DFT results

hexagonal Zr2VC (space group P6_3/mmc); r2SCAN+D3(BJ)-ATM; net spin moment 0.4 Bohr magnetons per atom
hcp Er, (10-10)-oriented surface, 6.1 Å thick layer; GGA-PBEsol (remark: doubtful); net spin moment 2.6 Bohr magnetons per atom
CoNi2, (001) film, about 10 Å thick, with Pt for the outermost Ni; GGA-PBEsol; net spin moment 1.0 Bohr magnetons per atom
tetragonal Sc2FeRuCo4C2 (space group I4/mmm); LDA (VWN); net spin moment 0.1 Bohr magnetons per atom
YRuO3 (space group Pnma), (001) surface, 10.2 Å film; r²SCAN (remark: doubtful: a missing or small moment may come from starting with too little spin, or none); net spin moment 0.2 Bohr magnetons per atom
tetragonal RaCrS2 (space group P4/nmm); HSE; net spin moment 1.0 Bohr magnetons per atom
IrNi6Ag (space group P4/mmm); r²SCAN (remark: doubtful); net spin moment 0.7 Bohr magnetons per atom
Mg2Co4As3P (space group Amm2); PBEsol+SOC; net spin moment 0.2 Bohr magnetons per atom